Within PET-OMAD-S (machine-learned potential), intermetallic ZrBe5 in R32, no. 155 (remark: doubtful: the cell and its end members may not have kept one structure) is found to have a mixing enthalpy (reference states: Be and Zr, both in space group P63/mmc) of 334.2 meV/atom.